First-principles data

Compound & Symmetry & Method & Elongation of the equilibrium crystal shape & Degree of flatness of the equilibrium particle shape & Wulff-averaged surface energy [J/m^2] & Nanoparticle formation energy (size 5 nm) [eV/atom] & Wulff crystal sphericity \\
\hline
orthorhombic Y$_6$In$_3$O & Cmc2$_1$, No. 36 & DFT (r2SCAN) & 1.02 & 1.06 & 1.002 & -0.775 & 0.98 \\